DFT results

When Ba2NiRhO6 [Fm-3m] is calculated with r²SCAN+U shifted to the HSE06 gap, the direct optical absorption coefficient α at λ = 589 nm is 36 per μm and the ideal solar cell efficiency for a 0.5 μm thick absorber with direct absorption only is 30.6 %.
We ran r²SCAN on In₁₆Co₃Y₄ [#123] and found that its formation energy per atom is -0.34 eV atom⁻¹.
When Au₃Pd₂Sr [#191] is calculated with r²SCAN, the formation energy per atom is -0.54 eV atom⁻¹.
When CaAg2Sb2 [Cmcm] is calculated with r²SCAN, the 400–700 nm absorption cross section per volume of a sphere in water in the small-particle limit is 25 μm²/μm³ and the 700–1350 nm absorption cross section per volume of a sphere in water in the small-particle limit is 5.5 μm²/μm³.
We ran r²SCAN on Al₂PdIr [#123] and found that its reflectance at 450 nm is 33 %, its reflectance at 550 nm is 47 %, its reflectance at 633 nm is 56 % and its reflectance at 650 nm is 58 %.
We ran r²SCAN on GaNi₂Sc₆ [#71] and found that its number of 4p electrons per gallium atom in filled states is 2.9 and its centroid of the occupied Ga 4p PDOS (EF = 0) is -1.98 eV.
We ran r²SCAN on Cu₂BiO₄ [#88] and found that its me* in the ab plane is 1.9 m_0 and its electron effective mass along c is 0.93 m_0.
When Mg14NiGa [Amm2] is calculated with r²SCAN, the 400–700 nm absorption cross section per volume of a sphere in water in the small-particle limit is 6.3 μm²/μm³ and the 700–1350 nm absorption cross section per volume of a sphere in water in the small-particle limit is 1.8 μm²/μm³.
When GaCu₂Sr₂ [#15] is calculated with r²SCAN, the Sr-site Vzz is 3.57 ×10²¹ V/m², the strontium electric field gradient (EFG) asymmetry parameter is 0.80, the absolute value of eQV_zz/h at the strontium nucleus is 26.3 MHz, the highest nuclear quadrupole resonance frequency of strontium is 4.15 MHz, the Cu-site Vzz is 5.64 ×10²¹ V/m² and the copper electric field gradient (EFG) asymmetry parameter is 0.24.
We ran r²SCAN on LaCu2Ga2 [I4/mmm] and found that its average volume per atom is 18.4 Å³ per atom.
We ran r²SCAN on InRbO₂ [#166] and found that its m*_DOS (electrons) is 0.31 m_0, its Nc at 300 K is 4.3e+18 per cm³, its energy separation to the next conduction band is 2.88 eV, its hole effective mass mp* is 2.5 m_0, its hole DOS mass mdh is 12 m_0 and its valence band effective density of states Nv at 300 K is 1e+21 per cm³.
When InBaSi [#194] is calculated with r²SCAN, the unscreened Drude plasma frequency ħω_p is 2.68 eV, the lowest plasmon energy is 10.91 eV, the solar absorptance of an opaque sample is 58 %, the VLT (10 nm film) is 27 %, the width of the hyperbolic frequency range is 0.00 eV and the mean imaginary dielectric constant ε₂ due to interband transitions at wavelengths of 800 to 2500 nm is 8.9.
When Sn₂AuCa₂ [#12] is calculated with r²SCAN, the 400–700 nm absorption cross section per volume of a sphere in water in the small-particle limit is 13 μm²/μm³ and the 700–1350 nm absorption cross section per volume of a sphere in water in the small-particle limit is 5.7 μm²/μm³.
When Mg6Sb2N [Fm-3m] is calculated with r²SCAN, the Sb 5s PDOS at EF (states/eV/Sb atom) is 0.058, the Sb 5p PDOS at EF (states/eV/Sb atom) is 0.20 and the N 2p PDOS at EF (states/eV/N atom) is 0.40.
We ran r²SCAN+rVV10 on ScTeBr [#59] and found that its conduction-band mass along the layers is 1.0 m_0, its m*_DOS (electrons) is 2.3 m_0, its Nc at 300 K is 8.8e+19 per cm³, its energy separation to the next conduction band is 0.00 eV, its hole effective mass mp* is 0.40 m_0 and its hole mass mh along the layers is 0.27 m_0.
When InLaCs₂Cl₆ [#14] is calculated with r²SCAN+rVV10, the E above hull is 64 meV/atom, the cohesive energy is 3.89 eV atom⁻¹ and the density ρ is 3.37 g/cc.